Q: What does DFT (LDA) give for trigonal VWCrN₃ [P3m1, no. 156]?
A: The electronic DOS in a window of about ±0.4 eV centered on the Fermi energy is 0.584 states/eV per atom.

Task: estimate the DFT-r2SCAN result for a neutral silver-on-tin antisite defect in cubic Li₂AgSn [Fm3̄m, no. 225] (32 atoms/cell).
Answer: electronic DOS in a window of about ±0.4 eV centered on the Fermi energy 0.287 states/eV per atom

Q: What does DFT-PBEsol give for hexagonal MoN [P6₃/mmc, no. 194]?
A: The electronic DOS in a window of about ±0.4 eV centered on the Fermi energy is 0.419 states/eV per atom.

Task: estimate the PBE+D3(BJ) result for orthorhombic NbSnS₂Se₂ [Pmm2, no. 25].
Answer: electronic DOS in a window of about ±0.4 eV centered on the Fermi energy 0.332 states/eV per atom

Task: estimate the r²SCAN+D4 result for gold at the silver position in cubic Lu₂AgTl [Fm3̄m, no. 225] (doped with 25% gold).
Answer: electronic DOS in a window of about ±0.4 eV centered on the Fermi energy 0.597 states/eV per atom

Task: estimate the DFT-r2SCAN result for gallium at the tin position in rhombohedral SnZnSeTe [R3m, no. 160] (site fraction 1/7).
Answer: electronic DOS in a window of about ±0.4 eV centered on the Fermi energy 0.219 states/eV per atom

Task: estimate the DFT-r2SCAN result for the neutral palladium vacancy (site 1 of 2) in alpha-NbPd₃ (36 atoms/cell).
Answer: electronic DOS in a window of about ±0.4 eV centered on the Fermi energy 0.473 states/eV per atom

Task: estimate the DFT-PBE result for orthorhombic NbWSSe₃ [Pmm2, no. 25].
Answer: electronic DOS in a window of about ±0.4 eV centered on the Fermi energy 0.415 states/eV per atom

Task: estimate the DFT (LDA) result for nitrogen at the oxygen position in rhombohedral Hf₂CO [R3̄m, no. 166] (doped with 25% nitrogen).
Answer: electronic DOS in a window of about ±0.4 eV centered on the Fermi energy 0.273 states/eV per atom

Q: What does DFT-PBEsol give for a neutral Ba vacancy in Ba2FeNbO6 [P4/mmm] (30-atom cell) (remark: not the ground state)?
A: The electronic DOS in a window of about ±0.4 eV centered on the Fermi energy is 0.161 states/eV per atom, the spin polarization near the Fermi level is -8.67 %, the net spin magnetisation per cell is 12.27 μB and the maximum site-projected spin moment is 3.019 μB.

Task: estimate the DFT-PBE result for a neutral N vacancy in Ti3CN2 [P-3m1] (24-atom cell).
Answer: electronic DOS in a window of about ±0.4 eV centered on the Fermi energy 0.374 states/eV per atom

Task: estimate the DFT-PBEsol result for antimony at the tellurium position (site 1 of 3) in monoclinic PtSeTe [Cm, no. 8] (site fraction 1/9).
Answer: electronic DOS in a window of about ±0.4 eV centered on the Fermi energy 0.343 states/eV per atom

Q: What does DFT-r2SCAN give for a neutral titanium-on-molybdenum antisite defect (site 3 of 3) in trigonal TiMo₃CN₃ [P3m1, no. 156] (32 atoms/cell)?
A: The electronic DOS in a window of about ±0.4 eV centered on the Fermi energy is 0.335 states/eV per atom.

Task: estimate the PBEsol+D3(BJ) result for the neutral lead vacancy in cubic KPb₂ [Fd3̄m, no. 227] (24 atoms/cell).
Answer: electronic DOS in a window of about ±0.4 eV centered on the Fermi energy 0.385 states/eV per atom

Task: estimate the DFT-PBEsol result for Ni4Al3In [Im-3m].
Answer: electronic DOS in a window of about ±0.4 eV centered on the Fermi energy 0.459 states/eV per atom

Task: estimate the optB88-vdW result for the neutral oxygen vacancy (next to 2 Hf and 1 Nb) in orthorhombic TiHf₂NbO₈ [Pmmm, no. 47] (36 atoms/cell).
Answer: electronic DOS in a window of about ±0.4 eV centered on the Fermi energy 0.243 states/eV per atom

Task: estimate the r²SCAN+D3(BJ) result for the neutral zirconium vacancy (site 2 of 3) in monoclinic HfZr₅N₆ [C2/m, no. 12] (24 atoms/cell).
Answer: electronic DOS in a window of about ±0.4 eV centered on the Fermi energy 0.246 states/eV per atom

Task: estimate the DFT-PBE result for an yttrium substitutional in body-centered cubic Li (site fraction 1/54).
Answer: electronic DOS in a window of about ±0.4 eV centered on the Fermi energy 0.526 states/eV per atom

Task: estimate the rSCAN result for hafnium at the tantalum position in hexagonal ordered Ta₀.₅Nb₀.₅P [P6̄m2, no. 187] (site fraction 1/9).
Answer: electronic DOS in a window of about ±0.4 eV centered on the Fermi energy 0.264 states/eV per atom

Task: estimate the DFT (LDA) result for a neutral W vacancy in TiWAlC [P-3m1] (32-atom cell).
Answer: electronic DOS in a window of about ±0.4 eV centered on the Fermi energy 0.332 states/eV per atom

Q: What does DFT-r2SCAN give for neutral hydrogen at an interstitial site in Pd (27 atoms/cell) (remark: doubtful: the average over energy may be far from the value at the Fermi level itself, and can even change the other way)?
A: The electronic DOS in a window of about ±0.4 eV centered on the Fermi energy is 1.412 states/eV per atom.

Q: What does PBE+D3(BJ) give for a neutral tin-on-selenium antisite defect (next to 3 Ta) in trigonal TaSnSe₄ [P3̄m1, no. 164] (24 atoms/cell)?
A: The electronic DOS in a window of about ±0.4 eV centered on the Fermi energy is 0.422 states/eV per atom.

Q: What does PW91 give for tungsten at the tantalum position in hexagonal ordered Ta₀.₅Nb₀.₅C [P6̄m2, no. 187] (site fraction 1/8)?
A: The electronic DOS in a window of about ±0.4 eV centered on the Fermi energy is 0.398 states/eV per atom.

Q: What does r²SCAN+rVV10 give for hexagonal TaSiC₂ [P6₃mc, no. 186]?
A: The electronic DOS in a window of about ±0.4 eV centered on the Fermi energy is 0.321 states/eV per atom.

Task: estimate the revPBE result for In2AlAsSb2 [P3m1].
Answer: electronic DOS in a window of about ±0.4 eV centered on the Fermi energy 0.059 states/eV per atom

Task: estimate the r²SCAN+rVV10 result for gamma-TiCu [P4/nmm, no. 129].
Answer: electronic DOS in a window of about ±0.4 eV centered on the Fermi energy 0.567 states/eV per atom

Q: What does DFT-PBEsol give for PdTe2 [P-3m1] (under -1% of biaxial strain in the (0001) plane)?
A: The electronic DOS in a window of about ±0.4 eV centered on the Fermi energy is 0.478 states/eV per atom.

Q: What does MS2 give for monoclinic Ru₃IrO₈ [P2/m, no. 10]?
A: The electronic DOS in a window of about ±0.4 eV centered on the Fermi energy is 0.435 states/eV per atom.

Q: What does DFT-PBEsol give for a neutral O interstitial in CuO [P42/mmc] (32-atom cell)?
A: The electronic DOS in a window of about ±0.4 eV centered on the Fermi energy is 0.512 states/eV per atom.

Q: What does DFT-PBEsol give for trigonal CoPdNi [P3m1, no. 156]?
A: The electronic DOS in a window of about ±0.4 eV centered on the Fermi energy is 1.207 states/eV per atom, the spin polarization near the Fermi level is -65.90 % and the maximum site-projected spin moment is 1.818 μB.

Q: What does DFT-r2SCAN give for the neutral copper vacancy in tetragonal PtCuAl₄ [I422, no. 97] (24 atoms/cell)?
A: The electronic DOS in a window of about ±0.4 eV centered on the Fermi energy is 0.376 states/eV per atom.

Q: What does DFT-r2SCAN give for scandium at the vanadium position (site 2 of 2) in monoclinic TiV₃O₈ [P2/m, no. 10] (doped with 16.7% scandium)?
A: The electronic DOS in a window of about ±0.4 eV centered on the Fermi energy is 0.275 states/eV per atom, the spin polarization near the Fermi level is 94.50 %, the net spin magnetisation per cell is 4 μB and the maximum site-projected spin moment is 0.918 μB.